Formula & System & Functional & Remark & Result \\
\hline
pristine RuAl (110) facet & surface Al atom (bonded to 6 Ru and 3 Al, and to F of the adsorbate; level with the adsorbate-free surface's top heavy atom; one of 3 alike) beside reacted SF4 (split into FS (on Ru), F (on Al) and 2 × F (on Al and Ru)), surface coverage 1.00 nm⁻² & RPBE ΔSCF on r²SCAN+rVV10 geometries & its lab check passed, but had no case like this; its calibration, in a metal, may not carry over; other products may be lower & BE(Al 2p3/2) relative to the Fermi edge with single-line experimental calibration 72.64 eV \\
amorphous SiO2 with 4.1 OH per nm² & etch step (*O)Si(OH)3 + H2O(g) → *OH + Si(OH)4(g) (H2O breaking the last Si-O back bond; once the site has reacted with 2 H2O), at the Si that starts bonded to O at 1.62, O at 1.63, O at 1.63 and O at 1.63 Å, whose 1.63 Å bond breaks, 1.45 nm² cell & HSE06-D3(BJ)//r²SCAN+rVV10 & one patch of a glass that a learned potential made; one site of one small amorphous model; the surface is metastable, as it has a lower form & calculated band gap of the thin slab before the reaction step, including surface states 7.37 eV; pre-reaction highest occupied energy level of the slab with respect to vacuum -8.79 eV; lowest unoccupied level of the slab relative to the vacuum level before reaction -1.41 eV; calculated transition-state bandgap of the thin slab with surface states 7.19 eV; calculated thin-slab E$_{gap}$ incl. surface states after reaction and desorption of any volatile product 7.34 eV; slab HOMO energy vs. vacuum after reaction, with any gas-phase product removed -8.91 eV \\